First-principles data

CuLaO3 (Pbcm), evaluated at temperature T = 600 K
functional: r2SCAN
κph: 4.5 W m⁻¹ K⁻¹
phonon thermal conductivity of the isotopically pure crystal: 4.6 W m⁻¹ K⁻¹
κL at 100 nm grain size: 3.1 W m⁻¹ K⁻¹
phononic thermal diffusivity: 1.6 mm²/s
CV per unit volume: 2.79 MJ/(m³ K)
specific-heat-weighted anharmonic phonon linewidth in percent of frequency: 3.4

Hg3BeTe4 (I-42m), at 300 K
functional: r²SCAN+rVV10
κph: 0.66 W m⁻¹ K⁻¹
phonon thermal conductivity of the isotopically pure crystal: 0.66 W m⁻¹ K⁻¹
κL at 100 nm grain size: 0.44 W m⁻¹ K⁻¹
phononic thermal diffusivity: 0.52 mm²/s
CV per unit volume: 1.27 MJ/(m³ K)
specific-heat-weighted anharmonic phonon linewidth in percent of frequency: 6.6